DFT results

Task: estimate the DFT (LDA) result for B2NP (space group R3m) (-1.6% biaxial strain in the (0001) plane) (remark: without LO-TO splitting).
Answer: highest optical phonon frequency at Γ 1009 cm^-1

Task: estimate the PET-OMat-S (machine-learned potential) result for Sn₆In₂CuAu (space group C2) (remark: without LO-TO splitting).
Answer: highest optical phonon frequency at Γ 152 cm^-1

Q: What does r2SCAN+rVV10 give for NiPt3Si4 (space group Pm) (+2.4% biaxial strain in the (001) plane)?
A: The DOS within ~0.2 eV of EF is 0.239 states/eV per atom.

Q: What does DFT (LDA) give for spinel ZnIn2O4 (space group Fd-3m) (-1% uniaxial strain along [111]) (remark: doubtful)?
A: The hole effective mass (harmonic mean over directions) is 1.635 m₀.

Q: What does GW (G0W0@PBE) give for PbSnO₂ (space group Cmc2₁)?
A: The theoretical energy gap is 1.68 eV.

Q: What does r2SCAN+rVV10 give for TiHfPb₂O₆ (space group I4/m)?
A: The theoretical minimum vertical band gap is 2.695 eV.

Task: estimate the DFT-PBE result for AlGa₃InY₃N₈ (space group Pm) (+1% uniaxial strain along [001]).
Answer: longest In bond length in the first coordination shell 2.198 Å and mean transverse normal strain -0.377 %

Task: estimate the DFT-PBEsol result for a sheet of GeSe.
Answer: a-axis lattice constant 3.942 Å, unit-cell edge length b 4.071 Å, mean nearest-neighbour (NN) spacing 2.505 Å, thickness between the outermost atoms 2.641 Å, shortest bond length from Se to its first coordination sphere 2.505 Å and longest Se bond length in the first coordination shell 2.664 Å

Q: What does DFT-PBE give for HfZrSi2 (space group Pmc21)?
A: The theoretical energy gap is 0.00 eV.

Task: estimate the DFT (r2SCAN) result for Ru₂NbTi (space group Fm3̄m).
Answer: mean atomic volume 15.1 Å^3/atom

Q: What does PBE0 give for hexagonal La₂O₃ (+2% uniaxial strain along [1-100])?
A: The theoretical energy gap is 6.00 eV.
Experimentally, unstrained La2O3 (P-3m1) has a band gap of 6.0 eV.

Task: estimate the PBE+D3(BJ) result for BiSbSeTe₂ (space group R3m) (at 1.5 GPa).
Answer: lowest zone-center optical phonon frequency (negative if imaginary) 48.66 cm^-1

Task: estimate the SevenNet-0 (machine-learned potential) result for cubic perovskite TiBaO₃.
Answer: Hill shear modulus 98.24 GPa, VRH-averaged elastic modulus E 244.7 GPa, elastic modulus C11 273.9 GPa, elastic modulus C12 103.2 GPa and elastic modulus C44 107.9 GPa
As measured, it has a Young's modulus of 120 GPa (cubic, ceramic, above Tc), a C11 of 214 GPa (cubic), a C12 of 140 GPa (cubic) and a C44 of 108 GPa (cubic, single crystal, paraelectric phase). As measured, TiBaO3 (P4mm) has a shear modulus of 38 GPa (ceramic, 298 K, about 99% dense, ultrasonic).

Task: estimate the PBE+U result for FeCrAg₂O₄ (space group C2).
Answer: net magnetization 0.08 Bohr magnetons per atom

Task: estimate the DFT (LDA) result for TlKTeH₆ (space group P4₂/mmc) (at 3 GPa).
Answer: theoretical energy gap 0.00 eV

Task: estimate the GFN1-xTB (tight binding) result for ZrSi₅N₈ (space group I4̄).
Answer: theoretical minimum vertical band gap 1.895 eV

Q: What does DFT-PBEsol give for InAlNSb (space group P-4m2) (remark: without LO-TO splitting)?
A: The highest optical phonon frequency at Γ is 569 cm^-1.

Task: estimate the DFT-PBEsol result for VTiGe₄ (space group F222) (+1% uniaxial strain along [010]).
Answer: DOS within ~0.2 eV of EF 0.453 states/eV per atom, E_strain 1.063 meV atom⁻¹ and tension-positive uniaxial stress 2.415 GPa

Task: estimate the PET-OMAD-S (machine-learned potential) result for Al₅In₂ (space group C2/m) (+1% biaxial strain in the (100) plane, other dimensions held).
Answer: E_strain 1.301 meV atom⁻¹ and ⟨σ∥⟩ (tension positive) 1.065 GPa

Task: estimate the PBE+D3(BJ) result for SiO2 (space group Pna21) (+1.2% uniaxial strain along [001]).
Answer: E_strain 0.237 meV atom⁻¹ and tension-positive uniaxial stress 0.796 GPa

Q: What does MACE-MPA-0 (machine-learned potential) give for ScMgRbN₂ (space group P4̄m2)?
A: The bulk modulus is 47 GPa.

Q: What does DFT-PBEsol give for Bi₅Pb (space group P6̄2m) (at 6 GPa) (remark: doubtful)?
A: The DOS within ~0.2 eV of EF is 0.520 states/eV per atom.

Task: estimate the DFT (LDA) result for Ta₂LuLaO₈ (space group C2) (-1.2% biaxial strain in the (100) plane).
Answer: average electron effective mass 1.38 m₀

Task: estimate the PBE+U result for NiTlO₃ (space group Pnma).
Answer: net magnetization 0.20 Bohr magnetons per atom